Simulation summary

At the r2SCAN+rVV10 level, the etch step F2(g) → F (on a further Si) + F (on the site's neighbour Si and the site's own Si), with the surface's Si-Si (the named bond) parted (the first reaction of F2 near the Si-Si back bond of (*Si)2(*SiF)SiF; biaxially strained by -2%) on F-terminated Si(100)-(2×1) (one F per dimer atom) (cell area 1.14 nm²) (remark: so low a frequency is only rough) shows a lower bound on the transition state's imaginary frequency of 64 cm-1.
According to r2SCAN+rVV10, the etch step (*Ge)(*GeF)GeF2 + HF(g) → (*Ge)GeF3 + *GeHF (HF breaking the Ge-Ge chain bond; once the site has reacted with 1 F2) on (110) surface of germanium with every outermost atom terminated by a single fluorine atom (cell area 1.36 nm²) (remark: so low a frequency is only rough) has a lower bound on the transition state's imaginary frequency of 119 cm-1.
At the r2SCAN+rVV10 level, the reaction O-Sn(iPr)(NMe2)2* + NH3 → O-Sn(iPr)(NH2)(NMe2)* + HNMe2 (co-reactant's ligand exchange; following O-H* + Sn(iPr)(NMe2)3 → O-Sn(iPr)(NMe2)2* + HNMe2; the grafted Sn is bonded to one O of the surface) on α-cristobalite SiO₂(101) slab with 4.9 single Si–OH groups per square nanometer of surface (cell area 1.63 nm²) (remark: the saddle covers only part of the step) shows a lower bound on the transition state's imaginary frequency of 343 cm-1.
According to r2SCAN+rVV10, the reaction ZrCp(NMe2)3 → Zr(C5H5)(NMe2)2* + NMe2* (dissociative adsorption) on bare β-Si3N4(0001) (cell area 1.50 nm²) (remark: so low a frequency is only rough) has a lower bound on the transition state's imaginary frequency of 89 cm-1.
At the r2SCAN+rVV10 level, the etch step Cl2(g) → Cl (on the site's neighbour Ge) + Cl (on the site's own Si), with the surface's Si-Ge parted (the first reaction of Cl2 near the Si-Si back bond of (*Ge)(*GeH)(*Si)SiH) on Si₀.₅Ge₀.₅(100)-(2×1):H (one H per dimer atom) (at a site with one Si that starts bonded to H at 1.49, Si at 2.36, Ge at 2.40 and Ge at 2.45 Å, 1.22 nm² cell) (remark: one random arrangement of the alloy; so low a frequency is only rough) shows a lower bound on the transition state's imaginary frequency of 123 cm-1.